Computed values

When bis(tert-butylimido)bis(dimethylamido)molybdenum adsorbed on methylated a-SiO₂ (SiOCH model) with 2.8 Si-CH₃ and 1.4 OH per nm² (1.45 nm² surface unit cell, gas-phase pressure of 10 Pa) is calculated with transition-state theory on optB88-vdW//r2SCAN+rVV10 (remark: not checked against measurements; one patch of a glass that a learned potential made; the slab may have a lower form), the log10 of the equilibrium fractional coverage by the intact molecule at 250 °C, ignoring reactions is -4.2.